Q: What does r2SCAN give for the (001) surface of rock-salt ThC in Fm-3m (10.6 Å film)?
A: The mean distance to the nearest neighbour is 2.457 Å, the distance between the film's outermost nuclei is 7.953 Å and the shortest distance between two atoms is 2.444 Å.

Q: What does r2SCAN give for a (10-11)-oriented surface of Pt3Ag2 in R-3m (slab thickness = 9.6 Å)?
A: The mean distance to the nearest neighbour is 2.715 Å, the distance between the film's outermost nuclei is 8.998 Å and the shortest distance between two atoms is 2.648 Å.